Within rev-vdW-DF2, a layer of atomic H on the Si-terminated C49-TiSi2(021) surface (axes a < c < b, 9.8 H atoms/nm²) (remark: this method missed its lab check on pure metals; the real surface would probably be partly covered by its own adatoms) is found to have a mean adsorption energy per H atom (H taken from gaseous ½ H2, negative if exothermic) of -0.22 eV.